A (010)-oriented surface of orthorhombic ZrTi<sub>2</sub>SiO<sub>8</sub> (Cmmm, orthorhombic) (9.7 Å film) was studied in DFT (r2SCAN), where its ionization energy equals 7.0 eV. A sheet of CoCl3 was studied in DFT-PBEsol, where its ionization energy equals 6.4 eV. A (100)-oriented surface of tetragonal KLiCrO<sub>4</sub> (I-4, tetragonal) (11.0 Å film) was studied in DFT-PBEsol, where its ionization energy equals 5.7 eV. A (010)-oriented surface of monoclinic In<sub>3</sub>GaNAs<sub>3</sub> (Cm, monoclinic) (6.0 Å film) was studied in DFT (r2SCAN), where its ionization energy equals 5.2 eV. Within DFT (r2SCAN), a (11-20)-oriented surface of trigonal ordered Ga<sub>0.25</sub>Al<sub>0.75</sub>P<sub>0.5</sub>As<sub>0.5</sub> (P3m1, trigonal) (5.9 Å film) is found to have an ionization energy of 5.8 eV. Within PBEsol+D3(BJ), a 2D form of monoclinic Sb<sub>6</sub>Se<sub>4</sub>Te<sub>5</sub> (C2/m, monoclinic) (1 layer) is found to have an ionization energy of 5.0 eV. A (010)-oriented surface of monoclinic LaCoN<sub>3</sub> (C2/m, monoclinic) (8.0 Å film) was studied in DFT (r2SCAN), where its ionization energy equals 2.7 eV. A (11-20)-oriented surface of trigonal SrAg<sub>2</sub>Te<sub>2</sub> (P-3m1, trigonal) (13.9 Å film) was studied in DFT-PBEsol, where its ionization energy equals 4.4 eV. Within HISS, the (100) surface of SnGeO4 (Pmmm) (7.6 Å film) is found to have an ionization energy of 8.4 eV. A (11-20)-oriented surface of rhombohedral SrCaNCl (R3m, rhombohedral) (3.7 Å film) was studied in SCAN+rVV10, where its ionization energy equals 2.7 eV. Within HSE06+D3, a 2D form of trigonal HgBr<sub>2</sub> (mercury dibromide) (P-3m1, trigonal) (1 layer) is found to have an ionization energy of 7.7 eV. The (100) surface of Ag2GeS3 (Imm2) (7.6 Å film) was studied in DFT-PBEsol, where its ionization energy equals 5.6 eV. A 2D form of orthorhombic VOF<sub>2</sub> (vanadium(IV) oxyfluoride) (Imm2, orthorhombic) (2 layers) was studied in BEEF-vdW, where its ionization energy equals 7.2 eV. The (010) surface of Ga3PAs2 (Cmc21) (10.2 Å film) was studied in HSE12, where its ionization energy equals 5.5 eV. Within r²SCAN+D3(BJ), a (001)-oriented surface of monoclinic RbNaMgO<sub>2</sub> (C2/c, monoclinic) (6.9 Å film) is found to have an ionization energy of 3.7 eV. Within SOGGA, the (11-20) surface of La2LuScO6 (P3m1) (5.6 Å film) is found to have an ionization energy of 4.0 eV.